Computed values

- W₂MoGe₂Si₄(100) slab in Fmm2, No. 42, 6.9 Å slab: PET-OMAD-S (machine-learned potential) γ_surf 2.04 J/m^2
- YNiC2 in Amm2, (010) surface, 6.7 Å film: DFT (r2SCAN) density of states within about 0.2 eV of the Fermi energy 0.503 states/eV per atom
- MoSi₃C₄ in P3m1, No. 156, Sb_Si defect (site 3 of 3), 1 in every 12 substituted: r²SCAN+SOC (remark: doubtful: it includes the strain energy of another functional's geometry) substitution energy 3.43 eV
- Sr₂MgWO₆ in I4/m, No. 87: HSE06@PBE theoretical minimum direct band gap 4.765 eV [experiment: optical gap 3.6 eV (onset of absorption, approximate)]
- TiTa₃Mo₄ in Cmm2, No. 35: WC density of states within about 0.4 eV of the Fermi energy 0.866 states/eV per atom
- ZnCdTe₂(110) slab in I4̄2d, No. 122, 8.9 Å slab: bond-order (force field) γ_surf 0.65 J/m^2
- NbSnS₄ in P3m1, No. 156: rev-vdW-DF2 cell length a 3.523 Å, c-axis lattice parameter 11.84 Å
- alpha-AuTi3 in Pm-3m: DFT (PBE) formation enthalpy -0.25 eV per atom
- FePd in P63/mmc, (10-10) surface, 9.2 Å film: PET-OMat-S (machine-learned potential) γ_surf 1.53 J/m^2
- Al₂CO(112̄0) slab in P6̄m2, No. 187, 3.5 Å slab: r²SCAN+rVV10 theoretical band-gap energy 2.47 eV
- SiGe in Cmc2₁, No. 36: DFT (PBEsol) theoretical band-gap energy 0.33 eV [experiment: Si0.5Ge0.5 (alloy, amorphous): optical gap 1.45 eV (film, hydrogenated a-Si,Ge:H, about 50 at.% Ge, glow discharge, Tauc plot)]
- LiMgPtSn(110) slab in F4̄3m, No. 216, 6.8 Å slab: DFT (PBEsol) mean distance to the closest neighbouring atom 2.701 Å, slab thickness between the outermost nuclei 5.512 Å, shortest interatomic distance d_min 2.622 Å
- Ga₂AlSb₃ in P3m1, No. 156: PET-MAD-S 1.6 (machine-learned potential) formation enthalpy -0.24 eV per atom
- Zr₂N in P4₂/mnm, No. 136: DFT (PBE) density of states within about 0.4 eV of the Fermi energy 0.516 states/eV per atom
- Al₆AsP₃Sb₂ in C2, No. 5: DFT (PBEsol) (remark: doubtful) average high-frequency dielectric constant 9.992, directionally averaged long-wavelength refractive index 3.161
- InGa₂Al₃As₆(010) slab in Cm, No. 8, 18.3 Å slab: DFT (PBEsol) mean distance to the closest neighbouring atom 2.464 Å, slab thickness between the outermost nuclei 17.07 Å, shortest interatomic distance d_min 2.423 Å
- Y₆ScGaN₈ in C2/m, No. 12: B3LYP theoretical largest eigenvalue gap in the neighborhood of the Fermi level 1.823 eV, theoretical ε(lowest unoccupied) − ε(highest occupied) 1.823 eV
- Ru₂CuAl₆(100) slab in C2/m, No. 12, 4.2 Å slab: DFT (PBEsol) vacuum work function 3.67 eV
- GaAlN₂(010) slab in Pmc2₁, No. 26, 10.9 Å slab: DFT (PBEsol) ionization potential 5.88 eV
- W14TaMo in I-42m: DFT (PBEsol) density of states within about 0.4 eV of the Fermi energy 0.443 states/eV per atom, formation energy referenced to the P4̄m2 phases of W₇Mo and W₇Ta -2.933 meV/atom
- Cu₄InAu₃Sn₄ in P4mm, No. 99, Pd_Au defect (site 3 of 3), 1 in every 6 substituted: DFT (PBE) substitution energy -0.27 eV
- HgP4 in P21/c, (010) surface, 15.6 Å film: DFT (r2SCAN) ionization potential 5.12 eV
- TaTiRu₂(110) slab in P4/mmm, No. 123, 6.6 Å slab: DFT (r2SCAN) vacuum work function 4.65 eV
- Fe2PdPt5 in Fmmm: DFT (r2SCAN) net magnetization 1.04 μB/atom